First-principles data

| Compound | Symmetry | System | Method | Result |
|---|---|---|---|---|
| BaSrHfS4 | P21/m | - | HSE06 hybrid DFT | average bond length from Hf to its 4 closest atoms 2.362 Å |
| Hf3TiS2Se6 | P3m1, trigonal | neutral S self-interstitial (S_i), 48-atom cell | rVV10 | computed E_LUMO − E_HOMO 0.000 eV |
| dilithium metasilicate | Cmc2_1, orthorhombic | - | r2SCAN meta-GGA | computed largest energy gap near the Fermi level 6.116 eV; computed E_LUMO − E_HOMO 6.116 eV |
| Cd5SSe4 | Cm, monoclinic | Ga substitutional on Cd (Ga_Cd) (site 1 of 5), 1 in 15 | HLE17 | computed largest energy gap near the Fermi level 1.388 eV; computed E_LUMO − E_HOMO 0.000 eV |